DFT results

Crystal  Symmetry  Case  Theory  Remark  Result
dehydrated a-SiO2 (strained, exposed Si sites, 1.4 free OH nm⁻²)  -  O atom (bonded to H and O; donating an H bond to O) of intact adsorbed H2O2, adsorbed at a surface density of 0.69 × 10¹⁴ per cm²  r²SCAN on r²SCAN+rVV10 geometries  one small patch, and a learned potential made the glass; the surface is metastable, as it has a lower form; less sure, as electrons probably drifted into a level that the hole pulls down  QTAIM charge of O in the presence of the core hole, including the hole's charge -0.34 e; ΔN_Bader of the adsorbate (core-hole state minus ground state, overestimates charge transfer) 0.37
clean α-Al2O3(0001)  -  surface O atom (bonded to 2 Al, and to Si of the adsorbate; 0.4 Å above the adsorbate-free surface's top heavy atom) beside reacted SiMe3F (split into C2H6FSi (on Al and O) and CH3 (on Al)), adsorbed at a surface density of 0.73 × 10¹⁴ per cm²  r²SCAN on r²SCAN+rVV10 geometries  other products may be lower  ground-state q_Bader(O) -1.67 e; QTAIM charge of O in the presence of the core hole, including the hole's charge -0.97 e
monoclinic HfO2  P21/c  interstitial Cu, charge +3  r²SCAN  -  average net Bader charge of 4 oxygen atoms at a distance of 1.8 Å from the defect centre -1.17 e; average net Bader charge of 2 hafnium atoms at a distance of 2.6 Å from the defect centre 2.61 e; average net Bader charge of 2 oxygen atoms at a distance of 2.6 Å from the defect centre -1.36 e; average net Bader charge of 2 hafnium atoms at a distance of 3.0 Å from the defect centre 2.67 e; average net Bader charge of 2 oxygen atoms at a distance of 3.1 Å from the defect centre -1.36 e; average net Bader charge of 2 hafnium atoms at a distance of 3.3 Å from the defect centre 2.66 e
clean amorphous InGaZnO4  -  surface O atom (bonded to Zn, In and Ga; 2.3 Å below the adsorbate-free surface's top heavy atom) beside intact adsorbed SiMe3(NHSiMe3), adsorbed at a surface density of 0.86 × 10¹⁴ per cm²  r²SCAN on r²SCAN+rVV10 geometries  one small patch, and a learned potential made the glass; a bond of the surface opens  ground-state q_Bader(O) -1.27 e; QTAIM charge of O in the presence of the core hole, including the hole's charge -0.81 e